DFT results

MoIr₂ (#191)
functional: TPSS
average DOS within approximately ±0.2 eV of the Fermi level: 0.960 states/eV per atom
Fermi-surface average of vF: 5.176 10⁵ m/s

MoPtAgAl (#216)
functional: PBEsol+SOC
average DOS within approximately ±0.2 eV of the Fermi level: 1.053 states/eV per atom
largest on-site spin moment: 0.772 Bohr magnetons
largest absolute orbital contribution to an atom's magnetic moment: 0.047 Bohr magnetons

RbGeO (#139), at 1 GPa
functional: vdW-DF2
average DOS within approximately ±0.2 eV of the Fermi level: 0.191 states/eV per atom

B19 TiPt, +2% biaxial strain in the (100) plane
functional: WC
average DOS within approximately ±0.2 eV of the Fermi level: 1.112 states/eV per atom
Fermi-surface average of vF: 2.878 10⁵ m/s